Calculated properties

With r2SCAN+rVV10, we obtain for MgTeO4 (P2/c, no. 13) a ΔEf of -1.84 eV atom⁻¹.
Calculations on HfO2: the (−111) surface of monoclinic HfO2 with 4 H added and 1 O removed, structure b67700 with our DFT code (PBEsol) yield an energy relative to the initial configuration of -1.53 eV.
Calculations on the (110) surface of Pt3Bi2Se2 (I213) with r2SCAN yield a γ_surf of 0.55 J/m².
Calculations on a Ni3Sb2Se2(001) slab (C2/m, no. 12) (NM calculation) with r2SCAN yield a WF of 4.74 eV.
Calculations on ZnSc2Ga2O7 (P63mc, no. 186) with r2SCAN yield a computed Eg of 3.04 eV.
With r2SCAN+U, we obtain for Ca2NiMnO6 (R3, no. 146) a volume per atom of 11.4 Å3/atom.
With the study of a defect (r2SCAN, against HSE06's band edges), we obtain for H_i in CaMgS2 (R-3m, no. 166) a ΔHf of the defect at EF = E_VBM + Eg/2 in its most favorable growth limit of 2.06 eV.
With r2SCAN, we obtain for Y2O2(SeO3) (P-1, no. 2) a ΔEf of -2.78 eV atom⁻¹.
With r2SCAN+rVV10, we obtain for BiCuTe2 (P63mc) a magnetic moment of 0.00 μ_B/atom.
With PBE, we obtain for HgCo2S2 (I4/mmm, no. 139) (NM calculation) a density ρ of 5.68 g/cm³, a cohesive energy of 3.58 eV atom⁻¹ and a total density of states (TDOS) at EF of 1.32 per eV per atom.
With r2SCAN, we obtain for Rb3Cd2Cl2F5 (I4/mmm) a ΔEf of -2.52 eV atom⁻¹.
With r2SCAN, we obtain for SiO2: α-quartz with 1 N and 1 O added, structure 872c06 an energy relative to the initial configuration of -0.95 eV.
Calculations on a ThCr2Si2-type LuIr2Si2(001) slab (I4/mmm, no. 139) (alternative termination) with r2SCAN+rVV10 yield a γ_surf of 2.12 J/m².
Calculations on LaAcMg4 (F-43m, no. 216) with r2SCAN yield a density ρ of 4.36 g/cm³, a signed distance to the hull of all other phases (positive above) of 1 meV per atom, a cohesive energy of 2.53 eV atom⁻¹ and a total density of states (TDOS) at EF of 0.75 per eV per atom.
With VASP (PBEsol with hybrid band edges), we obtain for SnSe with Na impurities at 10^19.5 cm⁻³, grown at 700 °C under conditions corresponding to 1 on a scale from anion-poor (0) to anion-rich (1) (remark: in holes, at the solubility limit) a log₁₀ of the upper limit on doping in cm⁻³ of 20.44.
With r2SCAN+rVV10, we obtain for Na2Ca3Pd8Pb3 (Pm-3m, no. 221) a ΔEf of -0.43 eV atom⁻¹.
With VASP (PBEsol with hybrid band edges), we obtain for CuGaSe2 with 20% CuGaS2, doped with 10^20.7 cm⁻³ Zn, grown at 950 °C with anion share 1 and copper share 1 (remark: in holes, at the solubility limit) a log₁₀ of the upper limit on doping in cm⁻³ of 18.16.
With r2SCAN, we obtain for a MgTiO2(0001) slab (P63/mmc, no. 194) a WF of 4.17 eV.
Calculations on ThAs (Fm-3m, no. 225) with r2SCAN+rVV10 yield a density ρ of 9.48 g/cm³, a signed distance to the hull of all other phases (positive above) of -220 meV per atom, a cohesive energy of 6.35 eV atom⁻¹ and a total density of states (TDOS) at EF of 0.64 per eV per atom.
With r2SCAN+rVV10, we obtain for a NbP(100) slab (Fm-3m, no. 225) a γ_surf of 0.61 J/m².
With r2SCAN+rVV10, we obtain for PbCu2SiS4 (Pmn21) (no spin) a ΔEf of -0.56 eV atom⁻¹.
Calculations on Sr2CuO2I (Pmmn, no. 59) with r2SCAN+rVV10 yield a magnetic moment of 0.00 μ_B/atom.
Calculations on LiOH·H2O (C2/m, no. 12) with rev-vdW-DF2 (on a learned potential's structures, which DFT didn't relax again where its forces were small, with any size correction from that potential's own relaxations) yield a 3D percolation barrier for vacancy-mediated Li migration of 0.97 eV.
Calculations on SiC (3C polytype, 10 µm layer, dopant conc. 3.5E+15 cm⁻³) with Quantum ESPRESSO (PBE) (remark: an upper limit) yield a log10 tunneling leakage at breakdown of -20 A/cm².